{"compound": "Fe2AlSi", "space_group": "Pm-3m, #221", "system": "neutral antisite Si on the Al sublattice (8-fold site), 32-atom host supercell, chemical potentials taken from the elemental phases", "method": "MACE-MPA-0 (machine-learned potential)", "formation energy E_f [eV]": -0.41}
{"compound": "Y2TaNbSi2", "space_group": "P-4m2", "system": "neutral Nb interstitial, 24-atom cell, from the pure elements", "method": "HSE06 hybrid DFT", "remark": "doubtful: it includes the strain energy of another functional's geometry", "formation energy E_f [eV]": 4.53}
{"compound": "CuInCrS4", "space_group": "Imma, #74", "system": "neutral antisite Cu on the Cr sublattice, 28-atom host supercell, chemical potentials taken from the elemental phases", "method": "DFT (PBEsol)", "formation energy E_f [eV]": 2.05}
{"compound": "RhCo2Al3", "space_group": "P4/mmm", "system": "neutral Co-on-Rh antisite, 24-atom cell, from the pure elements", "method": "r2SCAN meta-GGA", "remark": "doubtful", "formation energy E_f [eV]": 1.17}
{"compound": "Sr3Ti2SnO9", "space_group": "P-3m1, #164", "system": "neutral O monovacancy (next to 2 Ti), 30-atom host supercell, chemical potentials taken from the elemental phases", "method": "r2SCAN meta-GGA", "formation energy E_f [eV]": 6.27}
{"compound": "InGaSe2", "space_group": "P3m1, #156", "system": "neutral Se monovacancy (site 4 of 4), 32-atom host supercell, chemical potentials taken from the elemental phases", "method": "DFT-LDA", "remark": "doubtful: it includes the strain energy of another functional's geometry", "formation energy E_f [eV]": 2.91}
{"compound": "Sc3PtC", "space_group": "Imma, #74", "system": "neutral Pt monovacancy, 30-atom host supercell, chemical potentials taken from the elemental phases", "method": "BEEF-vdW", "remark": "doubtful: it includes the strain energy of another functional's geometry", "formation energy E_f [eV]": 3.24}
{"compound": "ScHCl", "space_group": "R-3m, #166", "system": "neutral H monovacancy, 24-atom host supercell, chemical potentials taken from the elemental phases", "method": "r²SCAN+D3(BJ)-ATM", "remark": "doubtful: it includes the strain energy of another functional's geometry", "formation energy E_f [eV]": 1.05}
{"compound": "YHfNi2Al4", "space_group": "Amm2, #38", "system": "neutral antisite Al on the Ni sublattice (next to 6 Al and 3 Hf), 32-atom host supercell, chemical potentials taken from the elemental phases", "method": "GAM", "remark": "doubtful: it includes the strain energy of another functional's geometry", "formation energy E_f [eV]": 1.24}
{"compound": "WTiSn2S8", "space_group": "C2/m, #12", "system": "neutral Sn monovacancy, 24-atom host supercell, chemical potentials taken from the elemental phases", "method": "HSE06 hybrid DFT", "remark": "doubtful: it includes the strain energy of another functional's geometry", "formation energy E_f [eV]": 3.01}
{"compound": "Ge3Si8C", "space_group": "Cm, #8", "system": "neutral Ge monovacancy (next to 2 Ge and 2 Si), 36-atom host supercell, chemical potentials taken from the elemental phases", "method": "HSE06 hybrid DFT", "remark": "doubtful: it includes the strain energy of another functional's geometry", "formation energy E_f [eV]": 1.91}
{"compound": "Hf4TaSSe9", "space_group": "P1, #1", "system": "neutral Se monovacancy (site 5 of 9), 30-atom host supercell, chemical potentials taken from the elemental phases", "method": "r²SCAN+D3(BJ)", "formation energy E_f [eV]": 3.44}
{"compound": "YAlSi2", "space_group": "P-3m1", "system": "neutral Si vacancy (3-fold site), 32-atom cell, from the pure elements", "method": "PET-MAD-S 1.6 (machine-learned potential)", "formation energy E_f [eV]": -0.13}
{"compound": "YScAs2O8", "space_group": "I-4m2, #119", "system": "neutral O monovacancy (site 2 of 2), 48-atom host supercell, chemical potentials taken from the elemental phases", "method": "DFT (PBEsol)", "formation energy E_f [eV]": 2.47}
{"compound": "Y8CN3", "space_group": "R-3m, #166", "system": "neutral C monovacancy, 48-atom host supercell, chemical potentials taken from the elemental phases", "method": "r2SCAN meta-GGA", "formation energy E_f [eV]": 2.41}
{"compound": "Ca2ZnGa4Al3", "space_group": "P-4m2, #115", "system": "neutral Ca monovacancy, 30-atom host supercell, chemical potentials taken from the elemental phases", "method": "r2SCAN meta-GGA", "formation energy E_f [eV]": 2.62}
{"compound": "Mg14GaSn", "space_group": "P-6m2, #187", "system": "neutral Mg monovacancy (next to 12 Mg), 32-atom host supercell, chemical potentials taken from the elemental phases", "method": "PET-OMat-S (machine-learned potential)", "formation energy E_f [eV]": 0.82}
{"compound": "V3Cr5", "space_group": "Im-3m", "system": "neutral V-on-Cr antisite (next to 8 Cr), 32-atom cell, Cr-rich", "method": "r2SCAN meta-GGA", "formation energy E_f [eV]": -0.55}
{"compound": "Fr4AuCl3", "space_group": "Cmmm", "system": "neutral Au vacancy, 32-atom cell, from the pure elements", "method": "r2SCAN meta-GGA", "formation energy E_f [eV]": 0.68}
{"compound": "GeBiSbTe4", "space_group": "P2, #3", "system": "neutral native Sb interstitial, 28-atom host supercell, chemical potentials taken from the elemental phases", "method": "MACE-MPA-0 (machine-learned potential)", "formation energy E_f [eV]": -0.33}
{"compound": "LaAg2Sn2", "space_group": "I4/mmm, #139", "system": "neutral antisite Sn on the Ag sublattice, 25-atom host supercell, chemical potentials taken from the elemental phases", "method": "SevenNet-0 (machine-learned potential)", "formation energy E_f [eV]": 0.10}
{"compound": "TiMo6Al", "space_group": "C2/m, #12", "system": "neutral interstitial C, 24-atom host supercell, chemical potentials taken from the elemental phases", "method": "r2SCAN meta-GGA", "formation energy E_f [eV]": 0.32}
{"compound": "FeRh2Pt", "space_group": "P4/mmm", "system": "neutral Rh vacancy, 32-atom cell, from the pure elements", "method": "DFT (PBEsol)", "formation energy E_f [eV]": 2.02}
{"compound": "La8Ge3AsTe4", "space_group": "R-3m, #166", "system": "neutral Ge monovacancy, 32-atom host supercell, chemical potentials taken from the elemental phases", "method": "DFT-LDA", "remark": "doubtful: it includes the strain energy of another functional's geometry", "formation energy E_f [eV]": 2.68}
{"compound": "CuMnSeTe", "space_group": "Cm, #8", "system": "neutral Se monovacancy, 32-atom host supercell, chemical potentials taken from the elemental phases", "method": "PET-OMat-S (machine-learned potential)", "formation energy E_f [eV]": 3.11}
{"compound": "Sc3PdGa5", "space_group": "P31m, #157", "system": "neutral Sc monovacancy, 27-atom host supercell, chemical potentials taken from the elemental phases", "method": "PET-MAD-S 1.6 (machine-learned potential)", "formation energy E_f [eV]": 3.03}
{"compound": "Hf2Ta2C3", "space_group": "P-1, #2", "system": "neutral native C interstitial, 35-atom host supercell, chemical potentials taken from the elemental phases", "method": "DFT (PBEsol)", "remark": "doubtful: it relaxed to a cell whose proportions differ from the given one's by over 8%", "formation energy E_f [eV]": -1.07}
{"compound": "Sn2Ge6Se7Te", "space_group": "Pm, #6", "system": "neutral Ge monovacancy (site 5 of 6), 32-atom host supercell, chemical potentials taken from the elemental phases", "method": "PET-OMat-S (machine-learned potential)", "remark": "doubtful: it includes the strain energy of another functional's geometry", "formation energy E_f [eV]": 0.91}
{"compound": "YScAlN3", "space_group": "P3m1, #156", "system": "neutral Y monovacancy (site 2 of 2), 48-atom host supercell, chemical potentials taken from the elemental phases", "method": "HSE06 hybrid DFT", "remark": "doubtful: it includes the strain energy of another functional's geometry", "formation energy E_f [eV]": 9.85}
{"compound": "NaIrS2", "space_group": "P-3m1, #164", "system": "neutral Na monovacancy, 36-atom host supercell, chemical potentials taken from the elemental phases", "method": "DFT (PBEsol)", "formation energy E_f [eV]": 1.82}
{"compound": "Hf3PtS4Te4", "space_group": "P2/m", "system": "neutral Te vacancy (site 2 of 2), 24-atom cell, from the pure elements", "method": "DFT-LDA", "remark": "doubtful: it includes the strain energy of another functional's geometry", "formation energy E_f [eV]": 2.67}
{"compound": "Mg2HfGa5", "space_group": "P-1, #2", "system": "neutral native Ga interstitial, 32-atom host supercell, chemical potentials taken from the elemental phases", "method": "DFT (PBEsol)", "remark": "doubtful", "formation energy E_f [eV]": 1.21}